| Crystal | System | Theory | Remark | Result |
|---|---|---|---|---|
| α-cristobalite SiO$_{2}$(101) terminated by 4.9 non-geminal single silanol groups per nm² | reaction O-Hf(C5H5)(NMe2)2* + H2O2 → O-Hf(C5H5)(NMe2)(OOH)* + HNMe2 (co-reactant's ligand exchange; following O-H* + HfCp(NMe2)3 → O-Hf(C5H5)(NMe2)2* + HNMe2; the grafted Hf is bonded to one O of the surface), 1.63 nm² cell | transition-state theory on rev-vdW-DF2//r2SCAN+rVV10 | r2SCAN+rVV10 missed its lab check on barriers; a barrierless path may exist | log10 of the rate of crossing the barrier in s⁻¹ (from the gas at 1 Torr, per free site, 100 °C) 4.9; log10 of the rate of crossing the barrier in s⁻¹ (from the gas at 1 Torr, per free site, 200 °C) 3.9; log10 of the rate of crossing the barrier in s⁻¹ (from the gas at 1 Torr, per free site, 300 °C) 3.3; log10 of the rate of crossing the barrier in s⁻¹ (from the gas at 1 Torr, per free site, 400 °C) 2.8; log10 of the rate constant of crossing the barrier in s⁻¹ (from the adsorbed state, 100 °C) 8.0; log10 of the rate constant of crossing the barrier in s⁻¹ (from the adsorbed state, 200 °C) 8.9 |
| Si(100)-(2×1):Cl with one Cl on each dimer atom | etch step (*Ge)SiCl3 + Cl(g) → *Ge• + SiCl4(g) (Cl• breaking the last Si-Ge back bond, from the Si side; once the site has reacted with 2 Cl2; Ge in place of two of the site's Si neighbours), 1.18 nm² cell | transition-state theory on HSE06-D3(BJ)//r2SCAN+rVV10 | this method missed its lab check on barriers; includes the strain of a crowded layer; semilocal DFT tends to lower or remove radicals' barriers; without the halogen atom's spin-orbit coupling | log10 of the rate of crossing the barrier in s⁻¹ (from the gas at 1 Torr, per free site, 25 °C) -0.8; log10 of the rate of crossing the barrier in s⁻¹ (from the gas at 1 Torr, per free site, 250 °C) 1.5; log10 of the rate of crossing the barrier in s⁻¹ (from the gas at 1 Torr, per free site, 600 °C) 2.8 |
| (2×1)-reconstructed Si$_{0.5}$Ge$_{0.5}$(100) surface with each dimer atom terminated by one fluorine atom | etch step (*GeF)(*Si)2SiF + HF(g) → (*GeF)(*Si)SiF2 + *SiH (HF breaking the Si-Si back bond), at the Si that starts bonded to F at 1.60, Si at 2.35, Si at 2.36 and Ge at 2.47 Å, whose 2.36 Å bond breaks, 1.22 nm² cell | transition-state theory on r2SCAN+rVV10 | this method missed its lab check on barriers; one random arrangement of the alloy | log10 of the rate of crossing the barrier in s⁻¹ (from the gas at 1 Torr, per free site, 25 °C) -13.9; log10 of the rate of crossing the barrier in s⁻¹ (from the gas at 1 Torr, per free site, 250 °C) -6.6; log10 of the rate of crossing the barrier in s⁻¹ (from the gas at 1 Torr, per free site, 600 °C) -2.7; log10 of the rate constant of crossing the barrier in s⁻¹ (from the adsorbed state, 25 °C) -13.3; log10 of the rate constant of crossing the barrier in s⁻¹ (from the adsorbed state, 250 °C) -2.1; log10 of the rate constant of crossing the barrier in s⁻¹ (from the adsorbed state, 600 °C) 3.9 |
| β-Si$_{3}$N$_{4}$(0001), surface coverage 6.0 NH$_{2}$ nm⁻² and 6.0 NH nm⁻² | reaction N-HfCl2(NH2)* + NH3 → N-HfCl(NH2)2* + HCl (co-reactant's ligand exchange; following N-H* + HfCl4 → N-HfCl3* + HCl and then N-HfCl3* + NH3 → N-HfCl2(NH2)* + HCl; the grafted Hf is bonded to one N and three NH2 of the surface), 1.50 nm² cell | transition-state theory on r2SCAN+rVV10 | this method missed its lab check on barriers; the products lie above the transition state | log10 of the rate of crossing the barrier in s⁻¹ (from the gas at 1 Torr, per free site, 100 °C) -4.1; log10 of the rate of crossing the barrier in s⁻¹ (from the gas at 1 Torr, per free site, 200 °C) -2.8; log10 of the rate of crossing the barrier in s⁻¹ (from the gas at 1 Torr, per free site, 300 °C) -1.9; log10 of the rate of crossing the barrier in s⁻¹ (from the gas at 1 Torr, per free site, 400 °C) -1.2; log10 of the rate constant of crossing the barrier in s⁻¹ (from an intermediate, 100 °C) -1.5; log10 of the rate constant of crossing the barrier in s⁻¹ (from an intermediate, 200 °C) 1.5 |